First-principles data

## tetragonal Pd6TaTe [#123]
DFT (r2SCAN) results
unscreened plasma energy of free electrons: 3.90 eV
least unscreened plasma energy over polarisations: 3.73 eV
lowest plasmon: 12.10 eV
sunlight absorbed by an opaque piece: 44 %
daylight through a 10 nm film: 16 %
width of hyperbolic range: 0.00 eV

## NiPSe [P213]
DFT (r2SCAN) results
unscreened plasma energy of free electrons: 3.59 eV
lowest plasmon: 21.36 eV
sunlight absorbed by an opaque piece: 48 %
daylight through a 10 nm film: 24 %
mean interband ε2 from 800 to 2500 nm: 24